RhPtSb (Pnma) | r2SCAN meta-GGA | bulk modulus: 171 GPa